Simulation summary

an isolated neutral Hf–Tl atom pair (lowest electronic state found, spin-unrestricted) was studied in scalar-relativistic CCSD(T) (remark: unlike r2SCAN's), where its net number of unpaired spins (1.5 Å apart) equals 3.